{"compound": "Mo(110) (clean surface)", "system": "surface Mo atom (bonded to 10 Mo, and to I of the adsorbate; level with the adsorbate-free surface's top heavy atom; one of 6 alike) beside reacted SiH2I2 (split into Si (on Mo), 2 × H (on Mo) and 2 × I (on Mo)), surface concentration Γ = 0.89 nm⁻²", "method": "PBEsol ΔSCF on r2SCAN+rVV10 geometries", "remark": "its lab check passed, but had no case like this; other products may be lower", "Fermi-referenced Mo 3d5/2 XPS binding energy calibrated to a single measured peak [eV]": 227.64, "Mo 3d5/2 relative binding energy (substrate line set to zero) [eV]": -0.26}